Calculated properties

| crystal | space group | case | functional | remark | result | measured |
|---|---|---|---|---|---|---|
| nickel manganese molybdenum nitride (NiMn3Mo2N6) | P-3m1, trigonal | - | r²SCAN | - | volumetric mass density 6.98 g/cm^3; formation energy with respect to competing phases 48 meV per atom; cohesive energy Ec 5.01 eV per atom; DOS at the Fermi level 0.33 per eV per atom | - |
| Zn2Ag4Br3Cl5 | P-43m, cubic | - | r²SCAN | - | volumetric mass density 4.78 g/cm^3; formation energy with respect to competing phases 33 meV per atom; cohesive energy Ec 2.61 eV per atom | - |
| CsBa2Sr4Ca2H5S6 | I4/mmm | - | r²SCAN | - | volumetric mass density 3.53 g/cm^3; cohesive energy Ec 3.94 eV per atom | - |
| Be2GeSiN4 | Pmn2_1, orthorhombic | - | r²SCAN | - | mean atomic volume 8.7 Å³/atom | - |
| gallium(III) arsenide | P31m, trigonal | (10-10) slab | r2SCAN+rVV10 | - | γ_surf 0.76 J/m^2 | GaAs (F-43m): surface energy = 0.87 J/m² ((110) face, fracture energy, fracture experiments) |
| C12As4N12BrF31 | P1, triclinic | - | HSE06+D3 | - | calculated smallest direct gap 4.94 eV; calculated Eg (with SOC) 4.85 eV; volumetric mass density 2.54 g/cm^3; formation energy with respect to competing phases 148 meV per atom | - |
| KGe2As3O12 | R-3, rhombohedral | (11-26) slab | PBEsol | perhaps lowered by a distortion | γ_surf 0.72 J/m^2 | - |
| Be2GeSiP4 | I-42m, tetragonal | (211) slab | r2SCAN+rVV10 | - | γ_surf 1.43 J/m^2 | - |